Simulation summary

With r²SCAN, we obtain for Cl1 F1 Yb1 in No. 129 a hull distance of 0.0 meV per atom, a cohesive energy of 4.78 eV per atom, a volumetric mass density of 7.34 g cm⁻³ and a ΔH<sub>f</sub> (incl. SOC) of -3.337 eV per atom.

Calculations on Ca2 O8 W3 in No. 8 with r2SCAN+U (remark: signs depend on the cell's orientation) yield a piezoelectric stress coefficient e<sub>11</sub> of -0.19 C/m², a piezoelectric stress coefficient e<sub>12</sub> of 0.06 C/m², a piezoelectric stress coefficient e<sub>13</sub> of 0.41 C/m², a piezoelectric stress coefficient e<sub>15</sub> of 0.24 C/m², a piezoelectric stress coefficient e<sub>24</sub> of -0.06 C/m² and a piezoelectric stress coefficient e<sub>26</sub> of -0.10 C/m².

With r²SCAN, we obtain for Ba1 Ca1 F2 in No. 166 (remark: without LO-TO splitting) an ω<sub>max</sub>(Γ) of 311 cm^-1.

Calculations on cesium tellurate in No. 62 with r²SCAN (remark: has imaginary modes; without LO-TO splitting) yield an ω<sub>max</sub>(Γ) of 810 cm^-1.

With r²SCAN, we obtain for B2 C2 Ca1 in No. 140 an average second-order on-site IFC of Ca atoms of 113 N/m, an average second-order on-site IFC of B atoms of 410 N/m and an average second-order on-site IFC of C atoms of 425 N/m.

Calculations on trirutile zinc tantalate with r²SCAN yield a fixed-lattice dE_VBM/dT at 300 K of 0.29 meV/K, a VBM ZPR (fixed lattice) of 249 meV and a fixed-lattice ΔE<sub>VBM</sub>(300 K) of 294 meV.

With r²SCAN, we obtain for half-Heusler ScNiSb an RMS displacement per Cartesian direction of Sc atoms at 0 K of 4.3 pm, an RMS displacement per Cartesian direction of Sc atoms at 300 K of 7.0 pm, an RMS displacement per Cartesian direction of Ni atoms at 0 K of 4.1 pm, an RMS displacement per Cartesian direction of Ni atoms at 300 K of 7.2 pm, an RMS displacement per Cartesian direction of Sb atoms at 0 K of 3.3 pm and an RMS displacement per Cartesian direction of Sb atoms at 300 K of 6.4 pm.

With r2SCAN+U, we obtain for Co2 O5 P1 in No. 141 (remark: may be too low, without LO-TO splitting) a phonon cutoff frequency of 1051 cm^-1.